DFT results

ordered Cs0.5Li0.5Cl (C2/c, monoclinic), at 300 K; r2SCAN+rVV10; lattice thermal conductivity (a) 0.51 W/(m K); lattice thermal conductivity (b) 0.42 W/(m K); lattice thermal conductivity (c) 0.62 W/(m K)
ordered TiGe1.5Si0.5 (C2221, orthorhombic), at 600 K; r2SCAN (remark: metallic, and in good metals electrons carry most of the heat; by r2SCAN, their part is 53 W/(m K) at 300 K; the lattice part leaves out scattering by electrons, so may be too high); lattice thermal conductivity (a) 3.2 W/(m K); lattice thermal conductivity (b) 3.7 W/(m K); lattice thermal conductivity (c) 5.2 W/(m K)
DyPS4 (I41/acd, tetragonal), at 600 K; r2SCAN; lattice thermal conductivity 0.87 W/(m K); isotopically pure lattice thermal conductivity 0.87 W/(m K); lattice thermal conductivity in 100 nm grains 0.70 W/(m K); lattice thermal diffusivity 0.50 mm²/s; isochoric heat capacity 1.74 MJ/(m³ K); heat capacity weighted anharmonic linewidth percent of frequency 6.8
La2H4S (R-3m, rhombohedral), at 300 K; r2SCAN; lattice thermal conductivity (a) 18 W/(m K); lattice thermal conductivity (b) 18 W/(m K); lattice thermal conductivity (c) 11 W/(m K)